Simulation summary

formula, symmetry, method, result
Y2Ru3Si5, Ibam, DFT (r2SCAN), yttrium 4d density of states at the Fermi energy per eV per yttrium atom 0.15; ruthenium 4d density of states at the Fermi energy per eV per ruthenium atom 0.21; silicon 3p density of states at the Fermi energy per eV per silicon atom 0.091
Ra2Fe2OSe2F2, I4/mmm, DFT (r2SCAN), ⟨V_Bader⟩(Ra) 27.3 Å³; ⟨V_Bader⟩(Fe) 11.4 Å³; ⟨V_Bader⟩(O) 13.6 Å³; ⟨V_Bader⟩(Se) 30.3 Å³; ⟨V_Bader⟩(F) 15.0 Å³
cerium oxyfluoride, P4/nmm, r2SCAN+U, Ce 5d PDOS per atom integrated over occupied states 1.1; centroid of the occupied Ce 5d PDOS (E_VBM = 0) -5.24 eV; Ce 4f PDOS per atom integrated over occupied states 1.2; centroid of the occupied Ce 4f PDOS (E_VBM = 0) -0.51 eV; O 2p PDOS per atom integrated over occupied states 4.7; centroid of the occupied O 2p PDOS (E_VBM = 0) -4.12 eV
Li4Br3F, Pmn21, r2SCAN shifted to the HSE06 gap, direct absorption edge (α = 1 μm⁻¹) 6.09 eV; calculated energy difference ΔE (absorption onset minus band gap) 0.12 eV; direct absorption edge (α = 10 μm⁻¹) 6.66 eV; direct-transition absorption coefficient α(589 nm) 0.00 per μm; theoretical maximum power conversion efficiency of a 0.5 μm thick solar cell from direct absorption 0.0 %
Mo5Sb4, I4/m, DFT (r2SCAN), calculated Eg 0.0 eV
DyCu3S3, R-3, DFT (r2SCAN), electron band mass 0.79 m_0
LaGdZn2Sb2O2, P4mm, DFT (r2SCAN), electron effective mass mn* (density of states) 0.32 m_0; Nc at 300 K 4.6e+18 per cm³; separation between the lowest conduction band and the next one of the same spin 0.40 eV; hole effective mass mp* 0.33 m_0; mh* (DOS) 2.3 m_0; effective density of states for holes at T = 300 K 8.7e+19 per cm³
C18H30O2, P-1, r2SCAN+rVV10, elastic stiffness C44 4.5 GPa; elastic stiffness C55 9.7 GPa; elastic stiffness C66 8.2 GPa; elastic stiffness C14 -0.3 GPa; elastic stiffness C15 0.8 GPa; elastic stiffness C16 -0.7 GPa